First-principles data

interstitial boron at the Σ3 symmetric tilt grain boundary with (111) boundary plane and [1-10] tilt axis in fluorite NiSi2, one solute atom per 0.88 nm²
functional: DFT (r2SCAN)
remark: not checked against measurements; on the faces it's nearly two separate defects
Rice-Wang change in the work of separation per solute atom (negative if embrittling) (solute at its most stable site on either fracture surface): 0.98 eV
change in the work of separation per area (solute at its most stable site on either fracture surface): 0.18 J/m²

fcc Cu Σ17(410)[001] STGB with a solute Hf atom, one solute atom per 0.79 nm²
functional: RPBE
remark: only its sign in r2SCAN was checked against measurements
Rice-Wang change in the work of separation per solute atom (negative if embrittling) (solute left where the cleavage finds it): 1.41 eV